Computed values

formula, case, method, remark, peak total electron-impact ionization cross section [Å²], electron energy at the peak of the ionization cross section [eV]
gaseous TaH2Cl3, name: trichlorodihydridotantalum, binary-encounter-Bethe (BEB) theory on G0W0 levels//ωB97X-D3(BJ), not checked against measurements, 15.5, 68